First-principles data

Formula  Symmetry  Functional  Elastic constant C11 [GPa]  Elastic constant C12 [GPa]  Elastic constant C44 [GPa]
FeCoIrGa  F-43m  r²SCAN  279  192  131